Crystal & Space group & Functional & Result \\
\hline
C5H5FIN & P21/m & HSE06+D3 & d$_{avg}$ (F site to first-shell neighbours) 1.322 Å \\
AlCo$_{2}$ & P6$_{3}$/mmc & BEEF-vdW & magnetic moment per atom 0.64 Bohr magnetons per atom \\
ordered CsEuP$_{0.5}$As$_{0.5}$ & P4mm & MACE-MPA-0 (machine-learned potential) & frequency of the lowest Γ-point optical mode (negative values denote imaginary frequencies) 37.47 cm^-1 \\
GaCoFe$_{14}$ & Cmmm & PBEsol & ΔE$_{f}$ -0.03 eV atom⁻¹ \\